DFT results

HfNi on an amorphous ZrO2 substrate by DFT-r2SCAN (remark: a learned potential made the glass; this method failed a lab check: effective work function on HfO₂) -> Φm,eff 3.709 eV
Ba3P14(010)/Ca3AsN(100) heterointerface by r2SCAN+rVV10 with HSE06 band edges -> VBO (Ba3P14 − Ca3AsN) -0.95 eV, CBO (Ba3P14 − Ca3AsN) -0.15 eV
hexagonal La(0001)/CaB2O4(001) junction by r2SCAN+rVV10 -> shortest nearest-neighbour distance across the interface 2.51 Å, interfacial dipole energy 1.56 eV
Ni3Sn4(001)/BAs(110) junction by r2SCAN+rVV10 -> shortest nearest-neighbour distance across the interface 2.08 Å, interfacial dipole energy -0.64 eV
NbSi2/AlGaAs2(110) Schottky contact by DFT-r2SCAN -> interfacial energy 1.39 J m-2
Pm-3m YB6(110) on I-42d CdSiAs2(101) by r2SCAN+rVV10 -> shortest nearest-neighbour distance across the interface 2.01 Å, interfacial dipole energy 0.87 eV
Nb4AlC3(0001) contact to Ag2SiS3(001) by r2SCAN+rVV10 with HSE06 band edges (remark: this method failed a lab check: a barrier's change between two metals on one substrate) -> n-type SBH 0.74 eV, p-type SBH 1.76 eV
Pm-3m FeCo(110) on Imma SiB3(110) by r2SCAN+rVV10 with HSE06 band edges (remark: this method failed a lab check: a barrier's change between two metals on one substrate) -> n-type SBH 0.92 eV, p-type SBH 1.27 eV
crystalline PtV on an amorphous HfO2 substrate, with 7 interfacial O atoms per nm² by DFT-r2SCAN (remark: a learned potential made the glass; this method failed its lab check) -> Φm,eff 5.013 eV
β-Al1.25In0.25Ga0.5O3/β-Ga2O3 on β-Ga2O3(−201) by a dielectric-dependent hybrid with spin–orbit coupling -> CBO (β-Ga2O3 − β-Al1.25In0.25Ga0.5O3) -0.778 eV, theoretical energy gap of β-Al1.25In0.25Ga0.5O3 5.958 eV, theoretical energy gap of β-Ga2O3 5.050 eV
SrVO3/GaN(0001) Schottky contact by DFT-r2SCAN -> interfacial energy -0.20 J m-2
rhombohedral InSe(0001)/Bi2Se3(0001) heterointerface by r2SCAN+rVV10 with HSE06 band edges -> VBO (InSe − Bi2Se3) 0.13 eV
Pm-3m YPd3(111) on P63/mmc BN(0001) by r2SCAN+rVV10 with HSE06 band edges (remark: this method failed a lab check: a barrier's change between two metals on one substrate) -> n-type SBH 1.89 eV, p-type SBH 3.63 eV
monolayer phosphorene on Sb(0001) by r2SCAN+rVV10 with HSE06 band edges (remark: this method failed a lab check: a barrier's change between two contacts, against spectra) -> n-type SBH 0.551 eV, p-type SBH 0.966 eV
CaF2(110)/trigonal Si3N4(10-10) heterointerface by r2SCAN+rVV10 with HSE06 band edges -> VBO (CaF2 − Si3N4) -3.47 eV, CBO (CaF2 − Si3N4) -0.12 eV
AlInAs2(100) [zincblende (110)]/InGaP2(100) [zincblende (110)] heterointerface by r2SCAN+rVV10 with HSE06 band edges (remark: not checked against measurements) -> VBO (AlInAs2 − InGaP2) 0.29 eV, CBO (AlInAs2 − InGaP2) -0.09 eV